At the DFT (r2SCAN) level, zirconium-site bismuth in Ba₂ZrSnO₆ (barium zirconium tin oxide) (space group P4/mmm) (1 of 4 replaced) shows a lattice parameter a of 4.204 Å, a c lattice constant of 8.357 Å, a mean dopant–neighbour distance over the 6 closest atoms of 2.177 Å and a lattice volume change on a per-atom basis of 1.744 %.

At the DFT (r2SCAN) level, tin-site gallium (next to 2 C) in Sn₂Si₂CGe₃ (space group Pmm2) (12.5% Ga doping) shows a lattice parameter a of 3.905 Å, a b of 7.667 Å, a c lattice constant of 5.588 Å, a mean dopant–neighbour distance over the 2 closest atoms of 2.158 Å and a lattice volume change on a per-atom basis of -1.778 %.

At the DFT-PBE level, iron-site tungsten in Li₂FeTe₂ (lithium iron telluride) (space group P4̄m2) (16.7% W doping) (remark: not the ground state) shows a lattice parameter a of 4.411 Å, a c lattice constant of 6.649 Å, a mean dopant–neighbour distance over the 4 closest atoms of 2.687 Å and a lattice volume change on a per-atom basis of 0.287 %.

According to DFT-PBEsol, K₂PtF₆ (potassium platinum fluoride) (space group P3̄) has a lattice parameter a of 5.766 Å and a c lattice constant of 4.606 Å.

According to DFT-PBEsol, an ultrathin sheet of Ge₅CP₆ has a lattice parameter a of 3.505 Å, a b of 10.60 Å, a mean nearest-neighbor separation of 2.205 Å, a vertical height h between the lowest and highest atoms of 4.371 Å and a mean nearest-neighbour (NN) distance of carbon for a coordination number of 4 of 2.011 Å.

According to rev-vdW-DF2, GeSb₂Se₂Te₂ (space group R3m) has a lattice parameter a of 4.146 Å, a c lattice constant of 40.18 Å, a density of 6.075 g/cm³, a mean nearest-neighbor separation of 2.883 Å and an average interlayer spacing of 13.39 Å.

At the DFT (r2SCAN) level, TaNbCN (space group Pmm2) shows a lattice parameter a of 2.864 Å, a b of 2.995 Å and a c lattice constant of 5.196 Å.

At the DFT-PBEsol level, a film, in (0001) orientation, of Co (approximately 12 Å thick) shows a lattice parameter a of 2.454 Å, a mean nearest-neighbor separation of 2.410 Å and a vertical height h between the lowest and highest atoms of 9.909 Å.